DFT results

the acidic hydrolysis of Si(SiH3)3–F (a cluster model for Si after halogen-based etching) at its Si–F bond by H3O⁺ in water (2 extra explicit H2O, [etchant] = 1 M, direct route, no adduct) was studied in PBE0-D3(BJ)/SMD//B3LYP-D4 (remark: this method missed its lab check; the change with temperature is unreliable; probably too high, as the hydronium must stay beside the bond), where its log10 of the Eyring rate per bond in s⁻¹ (80 °C, 1 mol/L of etchant) equals -0.5 and its log10 of the Eyring rate per bond in s⁻¹ (160 °C, 1 mol/L of etchant) equals 0.4.